CuMgV2O7 in P2/c | Boltzmann equation in r2SCAN+U | mean fractional phonon linewidth ⟨Γ/ω⟩ at T = 300 K from r²SCAN+U: 9.4 %